Simulation summary

GW (G₀W₀@PBE) gives ordered Ga0.5Al0.5N [P3m1] a calculated bandgap energy of 4.06 eV.
vdW-DF predicts that SnPbHf2O6 [Amm2] has a mean atomic volume of 15.0 Å³/atom.